## Ti₂SiN (space group R3m)
DFT-PBEsol results
lowest optical phonon at the zone centre (negative if imaginary): 203.1 cm⁻¹
resistivity from phonons at 300 K (in the basal plane): 7.803 μΩ cm
resistivity from phonons at 300 K (along c): 52.72 μΩ cm
electron-phonon coupling constant λ: 0.223
electrons' mean free path at 300 K: 13.22 nm

## Sr₄SbAs (space group Cmcm)
PET-OMAD-S (machine-learned potential) results
energy of formation: -0.87 eV/atom